{"formula": "AgUCl6", "sg": "C2/m", "xc": "r2SCAN+rVV10", "bulk modulus [GPa]": 18}
{"formula": "Pd6ZnSb2", "sg": "P-62m", "xc": "r2SCAN meta-GGA", "bulk modulus [GPa]": 137}
{"formula": "LiMgHgBi", "sg": "F-43m", "xc": "r2SCAN meta-GGA", "bulk modulus [GPa]": 40}
{"formula": "TiV3O8", "sg": "Cc", "xc": "r2SCAN+U", "bulk modulus [GPa]": 169}
{"formula": "Sr2Ca4Sb3F2", "sg": "I4/mmm", "xc": "r2SCAN+rVV10", "bulk modulus [GPa]": 47}
{"formula": "ZrCo4Ge6", "sg": "I-42m", "xc": "r2SCAN meta-GGA", "bulk modulus [GPa]": 151}
{"formula": "Rh3Sn", "sg": "I4/mmm", "xc": "r2SCAN meta-GGA", "bulk modulus [GPa]": 222}
{"formula": "FePdAs", "sg": "P21/m", "xc": "r2SCAN meta-GGA", "bulk modulus [GPa]": 128}
{"formula": "Pb2VO2F5", "sg": "P-1", "xc": "r2SCAN meta-GGA", "bulk modulus [GPa]": 56}
{"formula": "CaInP", "sg": "P4/nmm", "xc": "r2SCAN+rVV10", "bulk modulus [GPa]": 47}
{"formula": "Ca2Cu3AgGa4", "sg": "P-4m2", "xc": "r2SCAN meta-GGA", "bulk modulus [GPa]": 77}
{"formula": "VWAl", "sg": "P3m1", "xc": "r2SCAN meta-GGA", "bulk modulus [GPa]": 207}